Simulation summary

With r²SCAN+SOC, we obtain for Sn$_5$GeSi$_3$C (Cm) a D(E) averaged from about 0.2 eV below to about 0.2 eV above E$_F$ of 0.046 states/eV per atom.